Calculated properties

Compound	Space group	Case	Theory	E_vac − E_VBM [eV]	measured
barium selenite	P21/m	(100) facet, 8.9-Å-thick slab	PBEsol	5.0	-
bismuth oxyselenide	I4/mmm	(101) facet, 7.4-Å-thick slab	PBE	4.7	Bi2O2Se (I4/mmm): ionisation energy 5.1 eV (n-type, valence band level)
Mg2AsI	P3m1	(11-20) facet, 6.2-Å-thick slab	SCAN	5.0	-
MgTa2O6	P42/mnm	(001) surface, 18.4 Å film	PBE0@PBE	9.1	-